At the N12 level, a tetragonal PtCo2(001) slab (#141) (11.0 Å thick film) shows a workfunction of 4.75 eV.
According to HSE12s, an orthorhombic AlCo2Zr2(100) slab (#71) (8.0 Å thick film) has a workfunction of 4.36 eV.
At the optPBE-vdW level, an orthorhombic Ga2CuSc(010) slab (#63) (9.6 Å thick film) shows a workfunction of 3.84 eV.
According to PBEsol+D3(BJ), a tetragonal AlZnBaSi2(100) slab (#119) (4.4 Å thick film) has a workfunction of 3.36 eV.